DFT results

amorphous InGaZnO_x (In/Ga/Zn molar ratio 2/1/3), In atom (bonded to 5 O; 2.76 Å from the defect) at interstitial H (charge +1; as a hydroxyl; nearest metals In at 2.7 Å, In at 2.8 Å, Zn at 2.8 Å, Zn at 2.8 Å and Ga at 3.1 Å) by HSE06 on r2SCAN geometries (remark: such values missed their lab check, which had only other elements; a learned potential made the glass; includes a lasting rearrangement of the glass) -> indium-115 quadrupolar coupling C_Q -173 MHz
amorphous In-Ga-Zn oxide (In:Ga:Zn = 1:4:1), In atom (bonded to 6 O; 3.72 Å from the defect) at an O vacancy holding one H (charge -1; as H on metal; the missing O was bonded to 1 In, 2 Ga and 1 Zn; nearest metals Zn at 2.1 Å, In at 2.2 Å, Ga at 2.2 Å, Ga at 2.8 Å and Zn at 3.1 Å) by r2SCAN (remark: such values missed their lab check, which had only other elements; a learned potential made the glass; it may ionize in a larger cell; metals trap two of the electrons, and in HSE06 such forms are almost never as stable as charge +1) -> indium-115 quadrupolar coupling C_Q -44 MHz, asymmetry parameter η of the electric field gradient tensor 0.03
amorphous oxide of In and Zn in the atomic ratio 1:1, In atom (bonded to 6 O; 3.44 Å from the defect) at interstitial H (charge +1; as a hydroxyl; nearest metals Zn at 2.5 Å, Zn at 2.5 Å, In at 2.6 Å, Zn at 2.9 Å and Zn at 2.9 Å) by HSE06 on r2SCAN geometries (remark: such values missed their lab check, which had only other elements; a learned potential made the glass) -> indium-115 quadrupolar coupling C_Q -190 MHz
amorphous oxide of In and Zn in the atomic ratio 2:1, In atom (neighbours O at 2.05, 2.05, 2.13, 2.13 and 2.48 Å; nearest metal Zn at 3.21 Å; 3.12 Å from the defect) at interstitial H (charge +1; as a hydroxyl; nearest metals Zn at 2.3 Å, Zn at 2.4 Å, In at 2.7 Å, Zn at 2.9 Å and In at 2.9 Å) by r2SCAN (remark: such values missed their lab check, which had only other elements; a learned potential made the glass) -> indium-115 quadrupolar coupling C_Q 205 MHz, asymmetry parameter η of the electric field gradient tensor 0.78